Simulation summary

[r²SCAN+rVV10] OH-terminated amorphous HfO2 (6.7 OH nm⁻²), reaction [C6H5FN]* + HfCl4 → Cl* + [C6H5FN]HfCl3 at a full inhibitor layer of FC6H4NH2 (bound by FC6H4NH2 + OH* → C6H5NF* + H2O; 3.3 per nm²), 1.19 nm² supercell (remark: not checked against measurements; from a constrained structure, not a true saddle; one patch of a glass that a learned potential made; the constraint may raise the top): transition-state energy referenced to the reactants at infinite separation = -0.15 eV, activation barrier relative to the adsorbed state = 0.61 eV
[r²SCAN+rVV10] OH-terminated amorphous SiO2 (4.1 OH nm⁻²), reaction O-[C3H9Si]* + NiCp2 → O-Ni(C5H5)* + [C3H9Si]C5H5 (NiCp2 = bis(cyclopentadienyl)nickel) at a full inhibitor layer of (dimethylamino)trimethylsilane (bound by SiMe3(NMe2) + H* → SiC3H9* + C2H7N; 2.8 per nm²), 1.45 nm² supercell (remark: one patch of a glass that a learned potential made; the slab has a lower form): q_Bader of the reacting O atom at the transition state = -1.60 e, q_Bader of the reacting Si atom at the transition state = 2.84 e, q_Bader of the reacting Ni atom at the transition state = 0.93 e, q_Bader of the reacting C atom at the transition state = -0.29 e
[r²SCAN+rVV10] clean (110) surface of tungsten, reaction MoCp2H2 → C10H11Mo* + H* (by C-H scission; MoCp2H2 = bis(cyclopentadienyl)dihydridomolybdenum) at a full inhibitor layer of aniline (bound by aniline → C6H6N* + ½ H2; 2.7 per nm²), 1.48 nm² supercell (remark: not checked against measurements; the inhibitors move aside, over an unknown barrier): reaction energy before product desorption, relative to the separated reactants = -0.41 eV
[optB88-vdW//r²SCAN+rVV10] bare Cu(100), MoCl5 adsorbed on a full inhibitor layer of butanethiol (bound by BuSH → C4H9S* + ½ H2; 5.9 per nm²), less one molecule per cell,, 1.01 nm² cell (remark: not checked against measurements; it binds more strongly between the inhibitors; the adsorbed precursor is ionized, so this holds only at about one per cell; the reference layer relaxed to a lower form): molecular E_ads, negative for exothermic adsorption = -1.80 eV
[transition-state theory on r²SCAN+rVV10] bare TiN(100) surface, reaction Mo(CO)6 → Mo(CO)5* + CO* at a full inhibitor layer of hexafluoroacetylacetone (enol) (bound by Hhfac → C5HO2F6* + ½ H2; 2.8 per nm²), 1.78 nm² surface unit cell, gas-phase pressure of 10 Pa (remark: not checked against measurements; from a constrained structure, not a true saddle; its electronic state is in doubt; with estimated vibrations): log10 of the attempt frequency for reaction from the adsorbed state in s⁻¹ at 250 °C = 10.6, decadic logarithm of the rate coefficient in s⁻¹ for reaction out of the adsorbed state at 250 °C = -34.4
[transition-state theory on rev-vdW-DF2//r²SCAN+rVV10] clean (0001) surface of ruthenium, reaction TiCl4 → TiCl4* (between the inhibitors) at a full inhibitor layer of bis(dimethylamino)dimethylsilane (bound by SiMe2(NMe2)2 → SiC6H17N2* + ½ H2; 1.9 per nm²), 1.57 nm² surface unit cell, gas-phase pressure of 10 Pa (remark: not checked against measurements; from a constrained structure, not a true saddle; other bonds change too; the inhibitors move aside, over an unknown barrier; the top may be a constrained point on the way into the layer; with estimated vibrations): common logarithm of the rate coefficient for the reverse process (per second) at 250 °C = -1.6
[transition-state theory on HSE06-D3(BJ)//r²SCAN+rVV10] OH-terminated amorphous Al2O3 (7.2 OH nm⁻²), bis(acetylacetonato)dioxomolybdenum adsorbed on a full inhibitor layer of acetylacetone (enol) (bound by Hacac + OH* → C5H7O2* + H2O; 3.6 per nm²), 1.11 nm² surface unit cell, gas-phase pressure of 10 Pa (remark: not checked against measurements; crowded by its periodic images; one patch of a glass that a learned potential made; the slab has a lower form; with estimated vibrations): log10 of the fractional coverage of physisorbed or chemisorbed intact molecules in equilibrium with the gas at 250 °C, not counting reactions = -7.4
[transition-state theory on r²SCAN+rVV10] model of the native oxide film on cobalt, wurtzite CoO(0001) with bridging OH at a surface density of 5.7 nm⁻², reaction MoO2Cl2 → MoO2Cl2* (between the inhibitors) at a full inhibitor layer of 3-hexyne (bound by hexyne + H* → C6H11*; 2.8 per nm²), less one molecule per cell,, 1.40 nm² surface unit cell, gas-phase pressure of 10 Pa (remark: not checked against measurements; a lower path may exist; a surface atom is drawn up, over an unknown barrier; from a constrained structure, not a true saddle; the reference layer relaxed to a lower form; the top may be a constrained point on the way into the layer; with estimated vibrations): log10 of the attempt frequency for reaction from the adsorbed state in s⁻¹ at 400 °C = 13.6, decadic logarithm of the rate coefficient in s⁻¹ for reaction out of the adsorbed state at 400 °C = -2.5